formula, space group, case, functional, remark, result
Ca2Pt2Zn, Immm, -, LDA, doubtful: it includes the strain energy of another functional's geometry, formation energy per atom -0.9 eV per atom
Y3ScGeBiS2, Pm, -, r²SCAN+SOC, -, D(E) averaged from about 0.2 eV below to about 0.2 eV above E_F 0.282 states/eV per atom
CoPt4Fe3, I4/mmm, -, PBEsol, not the ground state; doubtful, D(E) averaged from about 0.4 eV below to about 0.4 eV above E_F 0.809 states/eV per atom; spin polarisation near the Fermi level -36.31 %; largest local spin magnetic moment μ_spin 3.002 μB
TaVP2O10, P4mm, under 4 GPa pressure, N12, -, volume 11 Å³/atom
Nb8Co4SnSb3, Cm, -, PET-OMat-S (machine-learned potential), -, formation energy per atom -0.1 eV per atom
Nb3MoCo2Cu2, P4mm, -, LDA, -, D(E) averaged from about 0.2 eV below to about 0.2 eV above E_F 1.042 states/eV per atom
NbCrW4CN5, Pm, -, HSEsol, -, net magnetic moment μ 0.2 Bohr magnetons per atom
BaLaCuS2Se, Cmcm, -1.5% biaxial strain in the (100) plane, r2SCAN, -, strain energy 3.588 meV/atom; direction-averaged in-plane stress σ_ip (positive for tension) -1.384 GPa